Relaxed structures from a DFT study of these cases:
- Al on Ga's site with added F near the interface of amorphous HfO2 on amorphous InGaZnO4
- Al on Ga's site near the interface of amorphous HfO2 on amorphous InGaZnO4

They can include metastable forms and reference structures, such as a clean host or a free molecule. Learned potentials proposed many of the starting structures, and made any amorphous part.

A periodic cell (AlFGa19Hf40In20O160Zn20, charge +1), relaxed in r2SCAN:
261
Lattice="11 0 0 0 11 0 0 0 26.3517" pbc="T T T"
O 7.887 1.032 0.093
O 6.096 8.395 0.112
In 1.753 9.312 0.244
O 4.426 5.714 0.43
O 5.226 0.08 0.452
Ga 0.899 4.36 0.706
O 3.474 8.263 0.664
In 9.553 2.181 0.902
O 10.395 5.601 0.864
Zn 5.26 2.031 0.978
O 0.23 7.967 1.127
Zn 7.018 7.507 1.602
O 7.64 9.792 1.563
O 7.207 5.421 1.705
In 4.872 9.565 1.812
In 1.899 1.058 1.905
In 9.736 9.571 1.879
O 0.781 10.3 1.857
O 0.788 2.866 1.978
O 1.885 5.401 1.956
Zn 7.295 0.608 2.072
O 3.686 2.162 2.16
Ga 9.035 5.512 2.222
In 3.691 6.601 2.236
O 6.672 2.409 2.322
O 8.808 7.461 2.296
Ga 0.702 6.792 2.485
O 9.254 3.662 2.621
O 9.269 0.846 2.667
O 5.409 7.758 2.779
O 3.251 10.478 2.804
Zn 2.98 3.782 2.861
Zn 6.272 4.178 2.966
O 2.029 7.858 3.128
O 4.557 4.849 3.445
O 5.907 10.886 3.395
O 10.488 5.938 3.621
Ga 1.687 9.65 3.588
Zn 4.273 0.964 3.687
In 0.124 3.84 3.795
Zn 8.273 2.432 3.923
O 10.343 9.275 3.94
O 1.242 0.633 4.098
O 2.019 4.021 4.536
O 7.699 5.95 4.538
In 9.156 7.58 4.544
In 10.235 0.324 4.666
In 5.832 7.165 4.759
O 3.73 6.814 4.878
Ga 6.859 10.355 4.865
O 6.804 3.244 4.996
O 7.319 8.629 4.957
O 10.104 2.645 5.15
O 8.204 0.625 5.272
O 3.802 1.764 5.356
O 2.196 9.498 5.41
In 3.669 4.797 5.532
Ga 7.277 4.774 5.9
In 2.087 0.64 6.108
Zn 5.496 2.091 6.053
Ga 3.024 8.001 6.06
O 5.654 5.574 6.311
O 6.013 10.994 6.385
O 9.857 7.5 6.52
O 0.03 10.737 6.565
O 4.772 8.412 6.736
Ga 10.583 3.027 6.911
Zn 0.382 8.757 6.857
Ga 7.797 0.876 7.142
O 1.782 7.322 7.191
O 1.105 2.097 7.382
O 0.006 4.753 7.383
O 8.29 4.816 7.435
O 3.283 4.532 7.547
Ga 4.916 10.053 7.55
Ga 9.691 6.06 7.609
O 6.474 2.138 7.716
Zn 5.572 6.911 7.743
O 3.234 10.777 7.735
O 9.217 2.097 7.818
Zn 1.69 5.571 7.998
O 8.527 10.494 8.104
In 10.468 0.304 8.588
O 7.213 7.223 8.715
O 0.634 9.316 8.794
In 7.733 3.366 8.966
Zn 1.938 2.382 9.058
O 5.812 10.314 9.159
Zn 5.28 1.357 9.335
Ga 4.154 4.576 9.251
O 4.492 6.452 9.27
In 7.631 9.115 9.33
Ga 2.441 10.18 9.346
O 10.213 6.569 9.357
O 3.845 2.746 9.52
O 1.305 0.557 9.743
O 6.059 4.497 9.985
O 3.597 8.867 9.953
O 2.348 5.407 10.074
Ga 10.925 8.215 10.057
O 6.824 1.984 10.36
O 3.865 0.297 10.483
O 9.74 0.959 10.499
Ga 3.114 7.153 10.52
In 6.302 6.553 10.568
O 8.866 3.926 10.67
O 9.308 8.923 10.651
Ga 9.555 5.637 10.813
O 1.354 2.762 10.937
Al 4.869 9.862 10.98
O 1.373 7.822 11.132
O 6.331 8.671 11.144
In 7.972 0.615 11.431
Zn 0.395 0.629 11.494
In 3.277 1.938 11.544
Ga 1.667 4.446 11.619
Zn 6.689 3.409 11.716
O 8.148 6.417 11.687
F 5.936 0.085 11.931
O 10.939 5.159 11.924
O 4.507 6.752 11.912
O 3.5 3.969 12.086
In 9.749 3.172 12.487
In 8.653 8.418 12.62
O 4.113 9.423 12.615
O 0.401 10.009 12.592
O 7.846 2.152 12.947
Ga 4.418 5.247 12.933
Ga 1.091 8.343 12.97
O 8.307 10.473 13.134
O 10.818 1.588 13.216
O 6.16 4.56 13.173
Zn 5.489 8.279 13.22
O 2.805 1.081 13.36
O 10.431 7.493 13.402
O 2.025 6.68 13.476
O 1.248 3.935 13.588
Zn 7.731 5.813 13.731
O 7.151 7.667 13.837
Zn 10.258 10.736 13.935
O 9.377 4.6 14.009
Hf 0.242 5.703 14.136
Zn 3.312 10.301 14.1
Hf 1.477 2.136 14.452
Hf 7.478 0.96 14.688
O 1.88 8.862 14.735
O 4.24 5.483 14.763
O 5.699 2.257 15.107
O 4.739 8.232 15.12
Hf 3.01 7.131 15.267
Hf 5.685 4.231 15.414
O 0.726 0.342 15.526
O 9.022 10.899 15.495
O 8.49 2.376 15.741
O 7.347 5.237 15.695
O 6.11 10.828 15.717
O 1.661 5.649 15.847
O 2.925 2.621 15.85
O 0.159 2.832 15.921
O 10.215 6.032 15.914
O 3.4 10.697 16.014
Hf 9.204 4.288 16.202
Hf 4.536 1.258 16.514
Hf 10.081 1.187 16.609
Hf 5.831 9.009 16.668
Hf 1.337 9.748 16.692
O 7.537 8.099 16.89
O 2.431 7.872 17.124
O 10.829 8.282 17.121
O 5.409 4.275 17.347
Hf 0.616 6.429 17.444
Hf 1.794 3.378 17.461
O 10.897 4.349 17.652
O 5.074 7.379 17.78
O 10.524 10.621 17.861
O 5.858 1.452 18.035
O 8.317 4.632 17.97
Hf 6.767 6.104 18.124
Hf 9.063 8.789 18.119
O 9.358 2.01 18.322
O 3.489 2.288 18.264
O 2.317 10.29 18.314
O 5.158 9.876 18.48
O 1.047 1.984 18.622
O 2.133 5.161 18.551
O 8.006 10.437 18.587
Hf 3.567 8.507 18.976
Hf 5.237 3.211 19.146
O 8.13 7.203 19.161
Hf 9.848 3.812 19.316
O 10.607 6.123 19.315
Hf 6.326 0.229 19.733
Hf 9.67 0.456 19.654
Hf 2.567 0.856 19.667
O 5.854 5.315 19.684
O 1.679 7.784 19.665
O 9.992 8.885 19.982
O 6.862 2.506 20.156
O 4.574 1.263 20.364
Hf 1.411 5.775 20.369
O 8.648 4.811 20.548
O 0.52 0.175 20.606
O 4.293 7.596 20.617
O 3.007 9.924 20.593
O 0.459 4.037 20.718
O 9.687 2.239 20.792
O 4.185 3.829 20.777
O 8.115 0.187 20.945
Hf 9.28 6.736 20.886
Hf 0.815 9.123 21.024
O 2.286 1.998 21.38
O 5.994 9.914 21.429
Hf 4.705 5.721 21.564
Hf 7.574 3.526 21.724
O 0.188 7.032 21.745
Hf 0.398 2.252 21.879
O 7.907 7.836 21.851
O 2.581 5.945 21.979
Hf 4.197 9.219 22.229
Hf 4.144 2.328 22.303
O 6.539 5.191 22.279
Hf 7.916 9.787 22.399
O 2.095 8.693 22.596
O 10.068 9.56 22.579
O 4.041 0.217 22.827
O 6.184 2.419 22.874
O 8.988 5.663 22.867
O 5.108 7.372 23.071
O 4.171 4.284 23.191
O 8.722 2.91 23.282
Hf 1.551 6.964 23.444
O 0.618 0.819 23.456
O 0.423 3.407 23.521
Hf 7.276 6.72 23.541
O 8.522 0.119 24.041
O 7.264 8.76 24.116
O 3.284 2.122 24.287
Hf 9.704 4.431 24.361
Hf 10.416 10.422 24.382
O 3.99 9.258 24.497
O 6.132 0.311 24.558
Hf 7.311 2.008 24.579
O 0.116 6.032 24.601
O 2.979 6.335 24.701
Hf 4.132 0.236 24.853
O 5.905 5.828 24.874
O 0.625 8.639 24.891
Hf 1.215 2.067 25.004
Hf 4.018 4.342 25.151
O 8.498 6.343 25.264
Hf 4.601 7.42 25.306
O 8.253 3.599 25.643
O 5.595 3.066 25.711
Hf 7.281 10.025 25.775
O 10.803 0.817 25.933
O 10.766 3.349 25.922
Hf 10.169 7.278 25.872
O 9.308 9.257 25.931
O 2.282 3.696 25.998
O 2.397 0.38 26.101
Zn 6.86 4.838 26.256

A periodic cell (AlFGa19Hf40In20O160Zn20, charge +2, net moment 1 μB), relaxed in r2SCAN:
261
Lattice="11 0 0 0 11 0 0 0 26.3517" pbc="T T T"
O 7.856 0.991 0.106
O 6.074 8.376 0.123
In 1.754 9.325 0.231
O 5.221 0.071 0.436
O 4.385 5.715 0.449
Ga 0.943 4.39 0.7
O 3.448 8.236 0.709
In 9.51 2.209 0.869
O 10.435 5.638 0.916
Zn 5.262 2.031 0.96
O 0.216 8.014 1.107
Zn 7.009 7.484 1.603
O 7.619 9.8 1.582
O 7.205 5.411 1.719
In 4.866 9.57 1.803
O 0.791 10.332 1.843
In 1.911 1.079 1.907
O 1.963 5.489 1.883
In 9.746 9.611 1.866
O 0.9 2.948 2.017
Zn 7.285 0.618 2.051
O 3.715 2.16 2.157
O 6.717 2.426 2.266
Ga 9.034 5.523 2.261
O 8.808 7.483 2.279
Ga 0.674 6.793 2.424
In 3.652 6.691 2.483
O 9.262 0.847 2.638
O 9.28 3.664 2.615
Zn 2.965 3.786 2.829
O 5.436 7.792 2.809
O 3.254 10.476 2.809
Zn 6.267 4.163 2.983
O 1.943 7.874 3.179
O 4.551 4.842 3.429
O 5.929 10.929 3.377
O 10.492 5.953 3.617
Ga 1.654 9.681 3.594
Zn 4.265 0.966 3.692
In 0.135 3.86 3.817
Zn 8.297 2.447 3.926
O 10.362 9.312 3.927
O 1.245 0.658 4.095
O 2.033 4.107 4.512
O 7.735 5.983 4.54
In 9.199 7.609 4.547
In 10.244 0.347 4.681
O 3.766 6.842 4.823
In 5.891 7.224 4.806
O 7.374 8.679 4.948
Ga 6.878 10.394 4.856
O 6.802 3.277 4.961
O 10.111 2.658 5.153
O 8.212 0.668 5.265
O 3.806 1.792 5.348
O 2.234 9.534 5.396
In 3.701 4.801 5.521
Ga 7.297 4.792 5.889
Ga 3.037 8.02 6.025
In 2.104 0.647 6.116
Zn 5.498 2.104 6.057
O 5.674 5.606 6.291
O 6.016 0.002 6.376
O 9.869 7.508 6.528
O 0.048 10.738 6.567
O 4.799 8.404 6.705
Ga 10.595 3.032 6.922
Zn 0.397 8.753 6.871
Ga 7.81 0.89 7.146
O 1.808 7.321 7.148
O 1.133 2.119 7.364
O 0.022 4.761 7.374
O 8.3 4.818 7.428
O 3.321 4.553 7.53
Ga 4.935 10.043 7.544
Ga 9.705 6.061 7.61
O 6.486 2.149 7.704
O 3.254 10.764 7.731
O 9.232 2.099 7.823
Zn 5.56 6.904 7.762
Zn 1.713 5.574 7.978
O 8.531 10.487 8.081
In 10.469 0.287 8.592
O 7.2 7.224 8.733
O 0.64 9.301 8.799
In 7.738 3.371 8.97
Zn 1.936 2.376 9.059
O 5.824 10.283 9.165
Zn 5.282 1.359 9.339
Ga 4.156 4.57 9.256
O 4.494 6.447 9.285
In 7.649 9.111 9.325
Ga 2.449 10.178 9.343
O 10.207 6.568 9.361
O 3.844 2.742 9.511
O 1.307 0.552 9.727
O 6.064 4.489 9.982
O 3.595 8.859 9.954
O 2.344 5.402 10.059
Ga 10.928 8.207 10.066
O 6.832 1.975 10.351
O 3.865 0.292 10.474
O 9.74 0.938 10.497
Ga 3.11 7.145 10.527
In 6.3 6.538 10.583
O 8.867 3.923 10.675
O 9.305 8.918 10.653
Ga 9.556 5.633 10.819
O 1.352 2.751 10.936
Al 4.866 9.861 10.969
O 1.373 7.81 11.141
O 6.307 8.654 11.195
In 7.974 0.611 11.436
Zn 0.399 0.622 11.49
In 3.279 1.933 11.541
Ga 1.665 4.438 11.608
Zn 6.692 3.398 11.719
O 8.151 6.417 11.695
F 5.934 0.08 11.918
O 10.943 5.153 11.925
O 4.5 6.747 11.924
O 3.503 3.968 12.067
In 9.753 3.164 12.491
In 8.671 8.416 12.632
O 4.109 9.423 12.613
O 0.392 9.996 12.588
O 7.849 2.147 12.947
Ga 4.411 5.238 12.938
Ga 1.09 8.335 12.978
O 8.303 10.466 13.139
O 10.822 1.58 13.215
O 6.158 4.556 13.172
Zn 5.502 8.287 13.196
O 2.808 1.068 13.354
O 10.434 7.481 13.408
O 2.027 6.672 13.485
O 1.259 3.928 13.582
Zn 7.733 5.801 13.727
O 7.15 7.664 13.839
Zn 10.264 10.736 13.936
O 9.381 4.592 14.011
Hf 0.247 5.688 14.138
Zn 3.305 10.295 14.111
Hf 1.482 2.128 14.446
Hf 7.488 0.954 14.693
O 1.879 8.854 14.739
O 4.238 5.469 14.768
O 5.708 2.25 15.11
O 4.745 8.227 15.076
Hf 3.012 7.117 15.269
Hf 5.69 4.223 15.41
O 0.737 0.334 15.534
O 9.037 10.898 15.496
O 8.501 2.371 15.745
O 7.35 5.233 15.691
O 6.124 10.819 15.718
O 2.932 2.608 15.846
O 0.171 2.828 15.917
O 1.664 5.634 15.854
O 10.218 6.023 15.916
O 3.421 10.673 16.024
Hf 9.201 4.284 16.205
Hf 4.54 1.245 16.51
Hf 10.094 1.187 16.615
Hf 5.819 9.003 16.655
Hf 1.33 9.731 16.691
O 7.526 8.095 16.892
O 2.428 7.861 17.123
O 10.825 8.27 17.13
O 5.418 4.286 17.349
Hf 1.789 3.367 17.45
Hf 0.611 6.413 17.445
O 10.89 4.338 17.659
O 5.06 7.371 17.767
O 10.51 10.609 17.869
O 5.862 1.448 18.034
O 8.312 4.636 17.977
Hf 6.758 6.104 18.121
Hf 9.056 8.783 18.118
O 9.353 2.01 18.324
O 3.487 2.279 18.259
O 2.304 10.263 18.321
O 5.151 9.868 18.477
O 1.044 1.953 18.594
O 2.125 5.149 18.556
O 7.998 10.429 18.594
Hf 3.562 8.496 18.967
Hf 5.237 3.205 19.126
O 8.12 7.204 19.168
Hf 9.831 3.818 19.319
O 10.6 6.11 19.329
Hf 2.554 0.845 19.642
Hf 6.314 0.215 19.718
Hf 9.652 0.456 19.65
O 5.862 5.318 19.7
O 1.679 7.768 19.672
O 9.982 8.856 19.995
O 6.854 2.51 20.156
O 4.565 1.252 20.36
Hf 1.4 5.755 20.369
O 0.502 0.169 20.611
O 8.645 4.82 20.574
O 4.295 7.599 20.63
O 2.995 9.912 20.597
O 4.173 3.827 20.749
O 0.454 4.016 20.723
O 9.675 2.233 20.791
O 8.098 0.177 20.948
Hf 9.27 6.751 20.886
Hf 0.817 9.112 21.013
O 2.274 1.984 21.363
O 5.978 9.904 21.436
Hf 4.696 5.714 21.541
Hf 7.549 3.537 21.717
O 0.178 7.023 21.758
Hf 0.388 2.227 21.865
O 7.877 7.817 21.88
O 2.574 5.947 21.981
Hf 4.18 9.214 22.217
Hf 4.133 2.304 22.255
O 6.509 5.191 22.327
Hf 7.895 9.784 22.401
O 2.081 8.685 22.602
O 10.037 9.559 22.591
O 4.011 0.208 22.825
O 6.167 2.403 22.867
O 8.966 5.677 22.911
O 4.152 4.271 23.14
O 5.098 7.362 23.121
O 8.697 2.912 23.267
Hf 1.53 6.958 23.438
O 0.618 0.815 23.467
O 0.405 3.396 23.519
Hf 7.253 6.719 23.559
O 8.505 0.128 24.044
O 7.262 8.747 24.131
O 3.296 2.147 24.275
Hf 9.723 4.406 24.335
Hf 10.405 10.423 24.378
O 6.119 0.278 24.528
Hf 7.295 1.973 24.546
O 3.94 9.267 24.525
O 0.087 6.039 24.613
O 2.955 6.314 24.723
Hf 4.12 0.252 24.841
O 0.601 8.646 24.892
Hf 1.207 2.074 25.013
O 5.809 5.778 25.002
Hf 4.036 4.267 25.068
O 8.442 6.316 25.328
Hf 4.534 7.446 25.304
O 5.607 3.027 25.677
O 8.301 3.521 25.656
Hf 7.252 10.009 25.771
O 10.769 0.85 25.93
O 10.795 3.383 25.947
Hf 10.139 7.283 25.883
O 9.284 9.266 25.942
O 2.308 3.695 25.989
O 2.383 0.405 26.09
Zn 7.004 4.832 26.241

A periodic cell (AlFGa19Hf40In20O160Zn20, charge +1), relaxed in r2SCAN:
261
Lattice="11 0 0 0 11 0 0 0 26.3517" pbc="T T T"
O 7.877 1.047 0.053
O 6.051 8.406 0.102
In 1.726 9.325 0.226
O 4.391 5.705 0.42
O 5.191 0.09 0.462
Ga 0.881 4.339 0.718
O 3.436 8.268 0.655
In 9.534 2.166 0.87
O 10.4 5.611 0.887
Zn 5.227 2.03 0.973
O 0.213 7.97 1.121
O 7.638 9.776 1.531
Zn 6.979 7.492 1.572
O 7.189 5.427 1.669
In 4.848 9.557 1.803
In 1.886 1.047 1.887
In 9.7 9.542 1.852
O 0.743 10.299 1.854
O 0.766 2.847 1.99
O 1.853 5.36 1.999
Zn 7.255 0.592 2.051
O 3.662 2.159 2.195
Ga 9.004 5.514 2.216
In 3.64 6.599 2.17
O 6.611 2.42 2.339
O 8.778 7.448 2.315
Ga 0.658 6.771 2.472
O 9.242 3.675 2.623
O 9.237 0.896 2.661
Zn 6.183 4.21 2.849
O 5.357 7.735 2.775
O 3.208 10.444 2.813
Zn 2.962 3.783 2.904
O 2 7.82 3.138
O 5.851 10.845 3.405
O 4.528 4.891 3.479
O 10.47 5.933 3.648
Ga 1.638 9.614 3.568
Zn 4.233 0.931 3.688
Zn 8.159 2.444 3.782
In 0.109 3.846 3.793
O 10.309 9.283 3.927
O 1.228 0.604 4.094
O 7.674 5.944 4.539
In 9.109 7.587 4.516
In 10.188 0.367 4.575
O 2.006 3.971 4.604
In 5.791 7.093 4.716
Ga 6.829 10.33 4.842
O 6.823 3.223 5.012
O 3.689 6.787 5
O 7.254 8.597 5.016
O 8.172 0.607 5.24
O 10.209 2.615 5.192
O 3.755 1.703 5.39
O 2.075 9.423 5.441
In 3.651 4.763 5.585
Ga 7.286 4.758 5.896
Zn 5.47 2.145 5.969
In 2.006 0.629 6.075
Ga 2.993 7.99 6.141
O 5.645 5.527 6.329
O 5.98 0.054 6.353
O 9.882 7.515 6.49
O 10.942 10.72 6.492
Zn 0.384 8.777 6.73
O 4.727 8.439 6.815
Ga 10.629 3.032 6.938
Ga 7.751 0.955 7.057
O 0.084 4.745 7.398
O 8.367 4.818 7.392
O 1.794 7.399 7.387
Ga 4.823 10.147 7.438
O 1 1.906 7.62
O 6.484 2.261 7.646
O 3.297 4.423 7.63
Ga 9.763 6.062 7.566
Zn 5.534 6.882 7.731
O 3.108 10.752 7.707
O 9.19 2.119 7.76
Zn 1.743 5.574 8.073
O 8.402 10.587 8.128
In 10.394 0.363 8.426
O 7.232 7.124 8.633
O 0.592 9.515 8.826
In 7.819 3.408 8.962
O 5.591 10.508 9.097
Zn 5.496 1.492 9.216
Zn 2.007 2.208 9.201
In 7.74 8.997 9.177
Ga 2.345 9.996 9.241
Ga 4.177 4.477 9.326
O 4.548 6.369 9.323
O 10.28 6.655 9.305
O 3.952 2.578 9.635
O 3.613 8.811 9.87
O 6.1 4.388 10.035
O 2.351 5.39 10.065
Ga 10.946 8.286 10.058
O 2.212 0.432 10.329
O 7.069 1.847 10.268
O 10.133 0.913 10.383
O 9.095 3.929 10.534
Ga 3.132 7.085 10.539
Al 5.032 9.612 10.541
In 6.372 6.474 10.564
O 9.32 8.987 10.585
Ga 9.648 5.666 10.75
O 6.444 8.651 10.874
O 1.398 2.726 10.976
O 1.426 7.916 11.093
In 8.353 0.668 11.334
Zn 0.672 0.625 11.58
Ga 1.684 4.41 11.636
O 8.223 6.438 11.596
In 3.433 1.831 11.656
Zn 6.631 3.29 11.776
O 4.739 10.803 11.797
O 0.002 5.227 11.908
O 4.524 6.861 11.932
O 3.483 4.052 12.06
F 5.298 2.078 12.505
In 9.839 3.264 12.48
O 0.205 9.941 12.543
In 8.675 8.473 12.57
O 4.233 9.663 12.634
O 7.99 2.2 12.848
Ga 4.439 5.296 12.92
Ga 1.04 8.35 12.982
O 8.018 10.498 12.957
O 10.78 1.577 13.176
O 6.194 4.673 13.162
O 2.584 0.988 13.337
Zn 5.509 8.303 13.317
O 10.401 7.486 13.388
O 2.011 6.725 13.47
O 1.181 3.93 13.594
Zn 7.764 5.856 13.727
O 7.206 7.694 13.755
O 9.377 4.649 13.998
Zn 10.263 10.766 13.953
Hf 0.232 5.728 14.154
Zn 3.219 10.351 14.229
Hf 1.406 2.14 14.483
Hf 7.377 1.038 14.58
O 1.851 8.912 14.704
O 4.231 5.55 14.751
O 5.679 2.33 15.147
O 4.659 8.336 15.107
Hf 2.984 7.164 15.277
O 8.922 10.942 15.339
Hf 5.687 4.3 15.404
O 0.64 0.338 15.51
O 8.399 2.41 15.694
O 7.344 5.299 15.707
O 6.061 10.876 15.669
O 2.857 2.63 15.847
O 1.636 5.679 15.837
O 0.054 2.82 15.914
O 10.19 6.049 15.919
O 3.358 10.748 16.109
Hf 9.178 4.303 16.208
Hf 4.524 1.31 16.538
Hf 9.956 1.192 16.555
Hf 5.777 9.077 16.686
Hf 1.263 9.773 16.738
O 7.473 8.141 16.89
O 2.37 7.909 17.112
O 10.777 8.292 17.126
O 5.383 4.323 17.334
Hf 1.762 3.386 17.486
Hf 0.584 6.445 17.454
O 10.878 4.365 17.643
O 5.023 7.416 17.76
O 10.461 10.642 17.802
O 5.849 1.494 18.038
O 8.291 4.646 17.965
Hf 6.723 6.137 18.103
Hf 9.006 8.795 18.121
O 9.323 2.025 18.286
O 3.471 2.317 18.264
O 2.211 10.292 18.362
O 2.107 5.176 18.549
O 5.109 9.925 18.48
O 7.965 10.463 18.56
O 1.025 2.016 18.664
Hf 3.53 8.529 18.987
Hf 5.222 3.25 19.147
O 8.1 7.214 19.155
Hf 9.822 3.819 19.305
O 10.577 6.141 19.311
Hf 9.652 0.463 19.634
Hf 6.304 0.268 19.74
Hf 2.554 0.874 19.683
O 5.824 5.343 19.669
O 1.649 7.793 19.663
O 9.962 8.946 19.958
O 6.841 2.53 20.158
O 4.554 1.29 20.365
Hf 1.382 5.79 20.374
O 8.621 4.813 20.533
O 0.495 0.195 20.607
O 4.267 7.615 20.609
O 3.001 9.946 20.594
O 0.424 4.056 20.721
O 9.674 2.242 20.757
O 4.166 3.85 20.777
O 8.102 0.197 20.927
Hf 9.249 6.723 20.887
Hf 0.777 9.144 21.023
O 2.265 2.015 21.383
O 5.98 9.934 21.423
Hf 4.679 5.744 21.566
Hf 7.546 3.55 21.732
O 0.156 7.041 21.738
O 7.89 7.841 21.84
Hf 0.372 2.256 21.866
O 2.557 5.96 21.973
Hf 4.176 9.24 22.232
Hf 4.128 2.35 22.31
O 6.513 5.213 22.264
Hf 7.892 9.79 22.383
O 2.072 8.707 22.58
O 10.067 9.559 22.557
O 4.027 0.234 22.827
O 6.164 2.43 22.869
O 8.959 5.654 22.857
O 5.081 7.395 23.063
O 4.149 4.299 23.195
O 8.718 2.902 23.257
O 0.602 0.824 23.441
Hf 1.532 6.981 23.441
O 0.409 3.409 23.515
Hf 7.256 6.726 23.544
O 8.513 0.121 24.007
O 7.254 8.764 24.107
O 3.263 2.129 24.288
Hf 9.692 4.429 24.34
Hf 10.398 10.424 24.36
O 3.959 9.271 24.494
O 6.12 0.306 24.556
Hf 7.311 1.994 24.568
O 0.1 6.029 24.588
O 2.951 6.347 24.693
Hf 4.124 0.245 24.853
O 5.896 5.848 24.864
O 0.615 8.635 24.875
Hf 1.201 2.071 24.99
Hf 3.999 4.348 25.16
O 8.492 6.348 25.262
Hf 4.582 7.424 25.288
O 8.245 3.6 25.614
O 5.571 3.069 25.713
Hf 7.272 10.023 25.778
O 10.795 0.812 25.915
O 10.749 3.351 25.92
Hf 10.161 7.275 25.856
O 9.303 9.252 25.898
O 2.264 3.689 26.008
O 2.382 0.387 26.107
Zn 6.854 4.832 26.217
